Within DFT (PBEsol), Hf4ZrTiN4 (#6) is found to have a mean distance from Zr to its 3 nearest neighbours of 2.256 Å and a mean distance from Ti to its 3 nearest neighbours of 2.168 Å.